Simulation summary

acid hydrolysis of the Si-O bond in the silicon oxynitride cluster model Si(NH2)2(OH)-OSiH3 by aqueous H3O⁺, extra explicit waters: 3, etchant: 1 M, mechanism: associative
functional: ωB97M-V/SMD//B3LYP-D4
remark: this method missed its lab check; probably overstates the barrier, as another protonated group would leave first
in vacuo electronic energy contribution to the free energy of activation at 25 °C: 49.8 kJ mol⁻¹
continuum solvation contribution to ΔG‡ at 25 °C: 4.7 kJ mol⁻¹
zero-point component ΔE_ZPE of the Gibbs activation energy at 25 °C: -8.4 kJ mol⁻¹
thermal enthalpy component of the free energy barrier at 25 °C: -6.7 kJ mol⁻¹
−TΔS‡ at 25 °C: 16.8 kJ mol⁻¹